Relaxed structures from a DFT study of these cases:
- tetrakis(dimethylamido)hafnium adsorbed on a full inhibitor layer of (dimethylamino)dimethyl(octyl)silane (bound by SiMe2(nOct)(NMe2) → SiC11H26N* + CH3*; 1.3 per nm²) on bare W(110)
- the reaction Hf(NMe2)4 → C8H23HfN4* + H* (by C-H scission; Hf(NMe2)4 = tetrakis(dimethylamido)hafnium) at a full inhibitor layer of (dimethylamino)dimethyl(octyl)silane (bound by SiMe2(nOct)(NMe2) → SiC11H26N* + CH3*; 1.3 per nm²) on bare W(110)
- the reaction Hf(NMe2)4 → Hf(NMe2)3* + NMe2* (Hf(NMe2)4 = tetrakis(dimethylamido)hafnium) at a full inhibitor layer of (dimethylamino)dimethyl(octyl)silane (bound by SiMe2(nOct)(NMe2) → SiC11H26N* + CH3*; 1.3 per nm²) on bare W(110)
- the reaction [C11H26NSi]* + Hf(NMe2)4 → NMe2* + [C11H26NSi]Hf(NMe2)3* (Hf(NMe2)4 = tetrakis(dimethylamido)hafnium) at a full inhibitor layer of (dimethylamino)dimethyl(octyl)silane (bound by SiMe2(nOct)(NMe2) → SiC11H26N* + CH3*; 1.3 per nm²) on bare W(110)
- tetrakis(dimethylamido)hafnium adsorbed on a full inhibitor layer of (dimethylamino)dimethyl(octyl)silane (bound by SiMe2(nOct)(NMe2) → SiC11H26N* + CH3*; 1.3 per nm²), less one molecule per cell, on bare W(110)
- the reaction Hf(NMe2)4 → C8H23HfN4* + H* (by C-H scission; Hf(NMe2)4 = tetrakis(dimethylamido)hafnium) at a full inhibitor layer of (dimethylamino)dimethyl(octyl)silane (bound by SiMe2(nOct)(NMe2) → SiC11H26N* + CH3*; 1.3 per nm²), less one molecule per cell, on bare W(110)

They can include metastable forms and reference structures, such as a clean host or a free molecule. Learned potentials proposed many of the starting structures, and made any amorphous part.

A slab (C32H82HfN6Si2W84), relaxed in r2SCAN+rVV10 with the first 42 atoms held:
207
Lattice="12.9382 0 0 -5.9863 11.47 0 0 0 30" pbc="T T F"
W 3.862 0.273 6
W 11.586 0.819 6
W 6.373 1.365 6
W 1.159 1.912 6
W 8.883 2.458 6
W 3.669 3.004 6
W -1.545 3.55 6
W 6.179 4.096 6
W 0.965 4.643 6
W 8.69 5.189 6
W 3.476 5.735 6
W -1.738 6.281 6
W 5.986 6.827 6
W 0.772 7.374 6
W 8.497 7.92 6
W 3.283 8.466 6
W -1.931 9.012 6
W 5.793 9.558 6
W 0.579 10.104 6
W -4.635 10.651 6
W 3.09 11.197 6
W 0 0 8.235
W 7.724 0.546 8.235
W 2.51 1.092 8.235
W 10.235 1.639 8.235
W 5.021 2.185 8.235
W -0.193 2.731 8.235
W 7.531 3.277 8.235
W 2.317 3.823 8.235
W 10.042 4.37 8.235
W 4.828 4.916 8.235
W -0.386 5.462 8.235
W 7.338 6.008 8.235
W 2.124 6.554 8.235
W -3.09 7.101 8.235
W 4.635 7.647 8.235
W -0.579 8.193 8.235
W 7.145 8.739 8.235
W 1.931 9.285 8.235
W -3.283 9.832 8.235
W 4.441 10.378 8.235
W -0.772 10.924 8.235
W 3.865 0.281 10.48
W 11.582 0.824 10.478
W 6.381 1.348 10.458
W 1.162 1.922 10.457
W 8.89 2.464 10.475
W 3.667 3.025 10.473
W -1.536 3.566 10.486
W 6.175 4.09 10.483
W 0.959 4.64 10.48
W 8.675 5.19 10.458
W 3.477 5.741 10.47
W -1.744 6.278 10.473
W 5.978 6.816 10.494
W 0.762 7.359 10.48
W 8.503 7.918 10.465
W 3.284 8.474 10.475
W -1.927 9.025 10.473
W 5.793 9.556 10.468
W 0.586 10.1 10.464
W -4.631 10.651 10.472
W 3.089 11.204 10.465
W 0.018 0.016 12.593
W 7.707 0.529 12.608
W 2.547 1.104 12.639
W 10.251 1.626 12.649
W 7.584 3.255 12.63
W 2.374 3.838 12.598
W 7.397 5.997 12.619
W 2.147 6.577 12.616
W -3.08 7.119 12.611
W 4.614 7.653 12.636
W -0.597 8.224 12.614
W 1.896 9.28 12.628
W -3.313 9.822 12.65
W 5.041 2.238 12.657
W -0.152 2.724 12.695
W 10.067 4.351 12.668
W 7.13 8.77 12.662
W 4.457 10.394 12.661
W -0.788 10.957 12.687
W 4.871 4.94 12.831
W -0.402 5.501 12.781
C 5.352 8.945 14.349
C -2.553 11.093 14.363
H 0.494 2.195 14.605
H 2.971 0.59 14.709
H 6.411 9.007 14.724
H 4.917 9.94 14.681
Si -1.431 4.022 14.825
H -1.503 11.138 14.766
H 7.429 5.298 14.859
Si 5.44 3.158 14.996
N -0.422 5.603 15.025
H 4.85 8.216 15.009
H -3.056 10.307 14.962
N 5.323 5.025 15.067
H 6.941 0.644 15.181
H 7.961 2.999 15.222
H -5.523 11.397 15.244
H 1.468 4.731 15.265
H -2.191 6.747 15.251
H 6.504 6.763 15.329
C -0.206 2.64 15.373
H -0.675 7.666 15.41
C 6.579 5.682 15.456
H 1.428 6.485 15.473
H 11.283 1.045 15.631
C -1.171 6.709 15.639
C 0.884 5.551 15.678
C 7.091 2.703 15.835
H 3.346 5.02 15.796
H 4.119 6.6 15.806
H 2.561 10.23 15.751
H 9.285 1.066 15.899
H 3.133 2.846 15.965
H 0.525 3.149 16.011
C 4.282 5.533 15.976
C 7.174 1.202 16.108
C 12.169 1.44 16.142
H 7.96 9.149 16.108
H 9.587 4.865 16.233
C 0.261 0.323 16.258
H 4.181 1.488 16.316
C 4.15 2.577 16.261
C 10.362 4.105 16.335
H 9.872 3.142 16.479
H 6.826 5.469 16.503
H 1.219 0.737 16.601
C 8.528 0.728 16.615
H -1.208 6.588 16.73
H 6.387 0.917 16.814
H 7.194 3.259 16.778
H 0.787 5.432 16.768
C 2.645 10.682 16.751
H 1.895 8.075 16.944
H 5.823 10.26 16.854
H 4.583 5.381 17.02
H 8.65 6.871 16.987
H 11.846 1.761 17.14
C 7.816 9.497 17.141
H 3.643 10.422 17.125
H -1.979 4.322 17.229
H 0.603 10.19 17.216
C 6.806 10.637 17.161
H 4.346 2.964 17.269
H -4.143 9.876 17.458
H 8.761 1.209 17.575
H 6.483 7.892 17.684
C 1.596 10.064 17.665
C 1.822 8.579 17.915
H 1.487 2.912 17.955
C 8.505 7.223 18.016
C 7.441 8.313 18.02
H -2.699 11.24 17.953
H 6.682 11.001 18.19
H -3.473 7.659 18.318
H -0.243 8.088 18.251
H 4.701 0.723 18.401
H 2.792 8.433 18.411
H 2.845 4.847 18.498
H -1.249 10.438 18.599
H 1.578 10.608 18.617
H 7.19 5.626 18.682
C 0.722 7.926 18.748
C -1.891 11.325 18.697
H 0.877 6.842 18.763
H 8.905 5.253 18.863
C 8.166 6.055 18.931
C 1.44 2.687 19.033
H 7.274 8.655 19.05
H 1.304 1.607 19.14
H 6.703 1.256 19.246
H 7.378 2.891 19.245
H 0.538 3.184 19.427
C 2.834 4.551 19.56
N 2.639 3.127 19.713
C 6.969 2.097 19.89
H -4.014 10.143 19.899
N 3.597 0.017 20.046
H 3.784 4.869 20.001
H 2.03 5.128 20.045
H 8.116 6.379 19.974
C 0.646 8.438 20.183
H 0.381 9.496 20.225
H 7.79 1.764 20.546
H -2.506 9.424 20.486
C -3.122 10.336 20.515
N 5.828 2.555 20.648
Hf 3.893 1.893 20.749
H 1.608 8.317 20.689
H -0.102 7.89 20.758
H 6.528 4.539 20.94
C 6.178 3.667 21.513
H -3.45 10.493 21.544
H 5.315 3.985 22.109
H 6.98 3.398 22.219
H 1.366 2.817 22.432
N 3.255 1.952 22.675
C 2.023 2.465 23.229
H 5.102 1.13 23.262
C 4.169 1.497 23.705
H 1.485 1.695 23.801
H 2.204 3.307 23.916
H 3.739 0.675 24.297
H 4.433 2.303 24.406

A slab (C32H82HfN6Si2W84), relaxed in r2SCAN+rVV10 with the first 42 atoms held:
207
Lattice="12.9382 0 0 -5.9863 11.47 0 0 0 30" pbc="T T F"
W 3.862 0.273 6
W 11.586 0.819 6
W 6.373 1.365 6
W 1.159 1.912 6
W 8.883 2.458 6
W 3.669 3.004 6
W -1.545 3.55 6
W 6.179 4.096 6
W 0.965 4.643 6
W 8.69 5.189 6
W 3.476 5.735 6
W -1.738 6.281 6
W 5.986 6.827 6
W 0.772 7.374 6
W 8.497 7.92 6
W 3.283 8.466 6
W -1.931 9.012 6
W 5.793 9.558 6
W 0.579 10.104 6
W -4.635 10.651 6
W 3.09 11.197 6
W 0 0 8.235
W 7.724 0.546 8.235
W 2.51 1.092 8.235
W 10.235 1.639 8.235
W 5.021 2.185 8.235
W -0.193 2.731 8.235
W 7.531 3.277 8.235
W 2.317 3.823 8.235
W 10.042 4.37 8.235
W 4.828 4.916 8.235
W -0.386 5.462 8.235
W 7.338 6.008 8.235
W 2.124 6.554 8.235
W -3.09 7.101 8.235
W 4.635 7.647 8.235
W -0.579 8.193 8.235
W 7.145 8.739 8.235
W 1.931 9.285 8.235
W -3.283 9.832 8.235
W 4.441 10.378 8.235
W -0.772 10.924 8.235
W 3.865 0.282 10.479
W 11.582 0.823 10.476
W 6.382 1.347 10.457
W 1.162 1.923 10.456
W 8.89 2.463 10.474
W 3.667 3.026 10.474
W -1.536 3.567 10.484
W 6.174 4.089 10.482
W 0.96 4.641 10.481
W 8.675 5.192 10.455
W 3.477 5.741 10.472
W -1.744 6.279 10.472
W 5.978 6.815 10.496
W 0.763 7.359 10.48
W 8.503 7.918 10.465
W 3.284 8.475 10.477
W -1.927 9.026 10.472
W 5.793 9.556 10.47
W 0.586 10.101 10.465
W -4.632 10.652 10.472
W 3.089 11.203 10.468
W 0.017 0.016 12.59
W 7.706 0.532 12.619
W 2.545 1.104 12.639
W 10.247 1.627 12.646
W 7.582 3.259 12.621
W 2.371 3.84 12.601
W 7.395 5.995 12.617
W 2.149 6.575 12.617
W -3.08 7.119 12.612
W 4.618 7.65 12.64
W -0.598 8.224 12.612
W 1.899 9.282 12.625
W -3.313 9.821 12.649
W 5.044 2.235 12.658
W -0.155 2.732 12.689
W 10.062 4.353 12.664
W 7.131 8.766 12.666
W 4.459 10.391 12.665
W -0.791 10.958 12.686
W 4.871 4.933 12.84
W -0.399 5.506 12.782
C 5.364 8.932 14.355
C -2.552 11.093 14.358
H 0.421 2.168 14.574
H 2.967 0.586 14.709
H 6.428 8.988 14.724
H 4.936 9.93 14.685
Si -1.448 4.049 14.818
H -1.502 11.142 14.759
H 7.397 5.288 14.909
H 7.403 0.711 15.041
Si 5.402 3.114 15.017
N -0.429 5.619 15.031
H 4.865 8.205 15.019
H -3.051 10.301 14.953
N 5.293 4.983 15.088
H -2.197 6.77 15.24
H -5.563 11.425 15.234
C -0.256 2.644 15.349
H 1.455 4.746 15.299
H 7.915 3.055 15.366
H 6.452 6.726 15.4
H -0.678 7.685 15.397
C 6.539 5.643 15.508
H 1.416 6.501 15.513
H 11.22 1.053 15.593
C -1.177 6.732 15.631
C 0.867 5.567 15.705
H 3.305 4.961 15.783
H 4.055 6.551 15.776
H 3.067 2.714 15.883
C 7.035 2.659 15.895
H 3.026 10.456 15.915
C 7.194 1.147 16.039
H 0.509 3.117 15.974
C 4.23 5.49 15.971
C 12.1 1.452 16.116
H 8.087 9.274 16.117
C 0.212 0.356 16.245
H 9.555 4.903 16.192
H 0.668 9.925 16.217
H 6.246 0.685 16.336
C 4.077 2.542 16.264
C 10.329 4.146 16.315
H 4.175 1.465 16.428
H 9.837 3.185 16.461
H 1.161 0.806 16.573
H 6.772 5.413 16.556
H -1.22 6.624 16.723
H 9.218 1.228 16.751
H 0.756 5.444 16.794
H 7.044 3.131 16.888
H 8.726 6.953 16.871
H 5.869 10.214 16.859
C 2.582 10.661 16.898
C 8.294 0.693 16.988
H 4.51 5.363 17.026
H 1.67 8.722 16.986
H 11.763 1.775 17.108
C 1.353 9.77 17.062
H 4.177 3.032 17.238
H -2.028 4.375 17.217
C 7.919 9.606 17.152
C 6.822 10.665 17.164
H -4.073 10.063 17.474
H 6.653 7.97 17.736
H -1.224 9.026 17.739
H 3.332 10.385 17.65
C 8.695 7.313 17.907
H 8.029 0.979 18.014
H 0.064 3.522 17.984
C 7.627 8.393 18.02
H 3.976 7.618 18.081
H -3.26 7.759 18.094
H 6.671 11.034 18.187
H 2.408 6.815 18.285
H 1.497 2.562 18.369
C 0.601 9.965 18.373
H 0.172 10.974 18.42
H -0.077 7.934 18.487
H 5.787 2.152 18.62
C -0.509 8.939 18.567
H 9.233 5.376 18.748
H 7.497 5.683 18.692
C 0.698 3.168 18.808
C 3.249 7.255 18.826
C 8.472 6.15 18.863
H 7.528 8.705 19.068
H -0.384 5.583 19.177
H 1.306 9.9 19.213
H 3.627 1.034 19.251
H 6.145 3.743 19.316
H 0.068 2.508 19.428
H 2.882 8.143 19.366
C 5.698 2.768 19.527
N 1.238 4.278 19.557
N 3.835 6.285 19.724
H 5.776 7.134 19.773
N 4.322 2.92 19.934
H 8.488 6.49 19.902
C -1.235 9.079 19.897
C 0.183 5.158 20.021
H -1.999 8.309 20.026
H -1.727 10.053 19.975
C 3.684 1.639 20.17
H 6.3 2.278 20.308
Hf 3.109 4.493 20.347
C 4.967 6.834 20.449
H 2.654 1.771 20.531
H 0.593 6 20.589
H -0.539 4.639 20.67
H -0.536 8.997 20.734
H 4.219 1.046 20.927
H 4.682 7.721 21.038
H 5.375 6.096 21.148
H 2.294 6.652 22.247
N 2.981 4.669 22.378
H 3.699 2.763 22.885
C 2.493 5.882 22.999
C 3.319 3.668 23.365
H 1.562 5.715 23.562
H 3.228 6.299 23.704
H 2.448 3.384 23.977
H 4.095 4.027 24.058

A slab (C24H58N2Si2W84), relaxed in r2SCAN+rVV10 with the first 42 atoms held:
170
Lattice="12.9382 0 0 -5.9863 11.47 0 0 0 27.5" pbc="T T F"
W 3.862 0.273 6
W 11.586 0.819 6
W 6.373 1.365 6
W 1.159 1.912 6
W 8.883 2.458 6
W 3.669 3.004 6
W -1.545 3.55 6
W 6.179 4.096 6
W 0.965 4.643 6
W 8.69 5.189 6
W 3.476 5.735 6
W -1.738 6.281 6
W 5.986 6.827 6
W 0.772 7.374 6
W 8.497 7.92 6
W 3.283 8.466 6
W -1.931 9.012 6
W 5.793 9.558 6
W 0.579 10.104 6
W -4.635 10.651 6
W 3.09 11.197 6
W 0 0 8.235
W 7.724 0.546 8.235
W 2.51 1.092 8.235
W 10.235 1.639 8.235
W 5.021 2.185 8.235
W -0.193 2.731 8.235
W 7.531 3.277 8.235
W 2.317 3.823 8.235
W 10.042 4.37 8.235
W 4.828 4.916 8.235
W -0.386 5.462 8.235
W 7.338 6.008 8.235
W 2.124 6.554 8.235
W -3.09 7.101 8.235
W 4.635 7.647 8.235
W -0.579 8.193 8.235
W 7.145 8.739 8.235
W 1.931 9.285 8.235
W -3.283 9.832 8.235
W 4.441 10.378 8.235
W -0.772 10.924 8.235
W 3.864 0.28 10.479
W 11.583 0.823 10.476
W 6.383 1.348 10.459
W 1.162 1.923 10.458
W 8.889 2.464 10.476
W 3.666 3.025 10.471
W -1.534 3.567 10.485
W 6.175 4.088 10.484
W 0.959 4.641 10.478
W 8.674 5.19 10.456
W 3.477 5.739 10.471
W -1.744 6.278 10.473
W 5.978 6.815 10.494
W 0.762 7.359 10.48
W 8.503 7.919 10.465
W 3.284 8.474 10.475
W -1.928 9.025 10.472
W 5.793 9.556 10.47
W 0.587 10.103 10.466
W -4.632 10.652 10.472
W 3.09 11.203 10.468
W 0.017 0.019 12.594
W 7.709 0.525 12.627
W 2.544 1.102 12.644
W 10.259 1.627 12.64
W 5.037 2.227 12.648
W 7.58 3.264 12.63
W 2.372 3.837 12.599
W 7.394 6 12.616
W 2.149 6.572 12.615
W -3.084 7.119 12.61
W 4.617 7.646 12.637
W -0.599 8.226 12.612
W 1.9 9.276 12.624
W -0.152 2.734 12.69
W 10.07 4.35 12.67
W 7.13 8.767 12.666
W -3.316 9.824 12.651
W 4.46 10.39 12.66
W -0.792 10.956 12.685
W 4.875 4.929 12.834
W -0.4 5.507 12.778
C 5.353 8.931 14.35
C -2.56 11.09 14.366
H 0.441 2.24 14.632
H 2.971 0.589 14.72
H 6.413 8.99 14.726
H 4.916 9.927 14.678
Si -1.466 4.076 14.842
H -1.507 11.128 14.76
H 7.998 0.86 14.856
H 7.408 5.366 14.912
Si 5.535 3.099 14.967
N -0.437 5.65 15.02
H 4.849 8.199 15.007
H -3.063 10.303 14.964
N 5.323 4.955 15.077
H 8.096 3.156 15.175
H -2.206 6.804 15.226
H -5.603 11.445 15.244
H 1.446 4.78 15.294
H -0.685 7.726 15.337
C -0.263 2.685 15.396
H 6.395 6.745 15.436
C 6.532 5.666 15.515
H 1.403 6.535 15.508
H 11.195 1.103 15.603
C -1.18 6.777 15.601
C 7.248 2.699 15.714
H 3.332 4.816 15.738
C 0.857 5.599 15.697
H 6.511 0.647 15.769
C 7.462 1.185 15.781
H 3.996 6.445 15.769
C 4.224 5.392 15.953
C 12.078 1.483 16.136
H 3.328 2.599 16.102
H 0.467 3.169 16.056
H 7.966 9.24 16.124
H 0.615 9.953 16.055
H 3.003 10.314 16.073
C 0.168 0.367 16.259
C 4.383 2.433 16.33
H 9.58 4.953 16.267
H 4.523 1.354 16.429
C 10.355 4.194 16.372
H 9.865 3.237 16.547
H 1.121 0.79 16.606
H 6.775 5.419 16.556
H 7.287 3.132 16.724
H -1.208 6.699 16.696
H 0.737 5.478 16.785
H 5.775 10.253 16.84
C 8.308 0.687 16.945
H 9.306 1.132 16.889
H 8.564 6.927 16.895
H 4.494 5.261 17.008
C 1.126 9.875 17.024
C 2.456 10.633 16.97
H 11.742 1.795 17.132
H 1.335 8.806 17.157
C 7.805 9.586 17.154
C 6.736 10.674 17.159
H 4.613 2.884 17.301
H -1.97 4.431 17.251
H -1.616 9.549 17.291
H -4.177 10.025 17.468
H 6.506 7.982 17.766
H 3.069 10.349 17.833
H 7.869 1.045 17.884
C 8.531 7.282 17.933
C 7.489 8.39 18.038
H -0.071 11.4 17.97
H -3.412 7.697 18.131
C 0.196 10.349 18.134
H 6.582 11.037 18.184
C -1.09 9.542 18.256
H -0.843 8.493 18.459
H 8.971 5.307 18.742
H 7.255 5.721 18.737
C 8.261 6.124 18.884
H 7.402 8.715 19.083
H 0.73 10.323 19.094
H -2.302 11.111 19.13
C -2.001 10.083 19.35
H -2.909 9.488 19.463
H 8.326 6.453 19.924
H -1.487 10.09 20.314

A slab (C32H82HfN6Si2W84), relaxed in r2SCAN+rVV10 with the first 42 atoms held:
207
Lattice="12.9382 0 0 -5.9863 11.47 0 0 0 30" pbc="T T F"
W 3.862 0.273 6
W 11.586 0.819 6
W 6.373 1.365 6
W 1.159 1.912 6
W 8.883 2.458 6
W 3.669 3.004 6
W -1.545 3.55 6
W 6.179 4.096 6
W 0.965 4.643 6
W 8.69 5.189 6
W 3.476 5.735 6
W -1.738 6.281 6
W 5.986 6.827 6
W 0.772 7.374 6
W 8.497 7.92 6
W 3.283 8.466 6
W -1.931 9.012 6
W 5.793 9.558 6
W 0.579 10.104 6
W -4.635 10.651 6
W 3.09 11.197 6
W 0 0 8.235
W 7.724 0.546 8.235
W 2.51 1.092 8.235
W 10.235 1.639 8.235
W 5.021 2.185 8.235
W -0.193 2.731 8.235
W 7.531 3.277 8.235
W 2.317 3.823 8.235
W 10.042 4.37 8.235
W 4.828 4.916 8.235
W -0.386 5.462 8.235
W 7.338 6.008 8.235
W 2.124 6.554 8.235
W -3.09 7.101 8.235
W 4.635 7.647 8.235
W -0.579 8.193 8.235
W 7.145 8.739 8.235
W 1.931 9.285 8.235
W -3.283 9.832 8.235
W 4.441 10.378 8.235
W -0.772 10.924 8.235
W 3.864 0.278 10.47
W 11.58 0.826 10.474
W 6.386 1.357 10.459
W 1.158 1.923 10.456
W 8.889 2.464 10.478
W 3.662 3.025 10.466
W -1.534 3.566 10.487
W 6.174 4.087 10.485
W 0.957 4.643 10.471
W 8.671 5.181 10.461
W 3.475 5.743 10.478
W -1.744 6.278 10.468
W 5.982 6.816 10.489
W 0.776 7.38 10.505
W 8.51 7.918 10.451
W 3.29 8.478 10.486
W -1.926 9.023 10.468
W 5.793 9.556 10.465
W 0.595 10.102 10.473
W -4.632 10.652 10.468
W 3.081 11.182 10.48
W 0.028 0.027 12.596
W 7.705 0.54 12.593
W 2.528 1.104 12.64
W 10.26 1.624 12.642
W 5.036 2.217 12.632
W 2.374 3.828 12.593
W 7.384 5.991 12.602
W 2.149 6.534 12.613
W -3.083 7.12 12.603
W 4.654 7.635 12.642
W -0.613 8.215 12.613
W 7.148 8.767 12.637
W -3.316 9.835 12.647
W 4.484 10.408 12.641
W -0.825 10.984 12.633
W -0.159 2.732 12.691
W 7.581 3.26 12.701
W 10.054 4.35 12.659
W 4.881 4.92 12.83
W -0.389 5.517 12.76
W 1.814 9.298 12.894
H 2.97 7.886 13.688
C 5.479 8.965 14.29
C -2.571 11.092 14.356
H 0.476 2.245 14.633
H 5.041 9.954 14.637
H 1.935 10.347 14.563
H 2.954 0.597 14.693
H 6.54 9.014 14.667
H -1.513 11.168 14.726
Si -1.435 4.085 14.801
Si 5.677 3.052 14.913
H 8.25 3.3 14.854
H 5 8.201 14.924
N -0.471 5.679 14.998
C 1.199 9.504 15.037
H -3.056 10.323 14.99
N 5.195 4.831 15.113
H 7.167 5.61 15.168
H -2.287 6.763 15.187
H 0.252 10.029 15.17
H 1.429 4.875 15.291
H -0.803 7.744 15.285
H -5.603 11.469 15.256
C -0.225 2.707 15.387
H 7.271 0.786 15.529
H 1.316 6.626 15.523
H 11.201 1.162 15.634
C 7.465 2.945 15.569
H 3.241 4.232 15.588
C -1.259 6.782 15.562
C 0.811 5.668 15.693
C 6.215 5.7 15.708
H 3.533 5.964 15.719
H 5.898 6.743 15.673
H 3.151 7.751 15.651
H 8.902 1.333 15.789
C 3.965 4.982 15.898
H 0.501 3.211 16.037
C 7.859 1.545 16.065
C 12.102 1.527 16.149
H 3.634 2.121 16.083
H 7.843 9.2 16.131
H 9.616 4.951 16.242
H 3.726 9.35 16.154
C 0.158 0.382 16.271
C 4.703 2.161 16.291
C 10.386 4.186 16.324
N 1.642 9.083 16.288
H 5.068 1.136 16.38
H 7.567 3.674 16.379
C 2.991 8.565 16.361
H 9.902 3.226 16.469
H 1.117 0.769 16.645
H -1.28 6.714 16.659
H 6.386 5.429 16.758
H 0.675 5.543 16.776
H 5.698 10.311 16.791
H 8.334 6.866 16.908
H 4.166 4.862 16.971
H 11.787 1.855 17.147
H -1.555 9.202 17.119
C 6.664 10.692 17.146
H -1.933 4.389 17.208
C 7.69 9.568 17.155
H 4.852 2.653 17.259
H 3.217 8.173 17.366
H -2.11 10.864 17.352
H -4.285 9.991 17.452
C 7.683 1.326 17.569
H 7.809 0.255 17.778
H 6.359 8.008 17.835
H 6.658 1.561 17.866
C 8.383 7.266 17.927
C -1.75 9.97 17.882
H -3.548 7.685 18.024
C 7.363 8.392 18.064
H 8.62 3.161 18.215
H 3.857 10.6 18.17
H 6.494 11.048 18.171
H 9.672 1.764 18.264
Hf 1.036 9.101 18.29
C 8.645 2.095 18.463
H -2.571 9.603 18.514
N -0.569 10.244 18.672
H 1.466 5.313 18.758
H 8.955 5.364 18.8
H 7.22 5.687 18.872
H -0.987 5.782 18.893
C 8.209 6.149 18.945
H 2.597 6.66 18.955
N 0.563 7.226 18.965
H 7.326 8.732 19.108
H 4.867 0.734 19.224
H -1.514 7.446 19.193
C 3.833 10.233 19.198
C 1.618 6.279 19.266
H 4.633 9.483 19.306
C -0.721 6.724 19.4
N 2.533 9.693 19.527
C -0.818 11.25 19.68
C 8.342 1.938 19.947
H 4.093 11.078 19.851
H 8.316 6.53 19.965
H 8.261 0.873 20.195
H 7.359 2.376 20.163
H 1.678 6.069 20.345
H 0.08 11.428 20.272
H -1.627 10.941 20.358
H -0.734 6.516 20.482
H 10.376 2.148 20.609
H 9.481 3.654 20.572
C 9.396 2.591 20.831
C 2.423 9.366 20.937
H 3.194 8.645 21.249
H 1.447 8.923 21.158
H 2.536 10.262 21.565
C 9.113 2.459 22.322
H 8.132 2.893 22.543
H 9.038 1.396 22.579
H 11.16 2.688 22.995
H 10.245 4.193 22.964
C 10.177 3.124 23.184
H 9.962 3.016 24.248
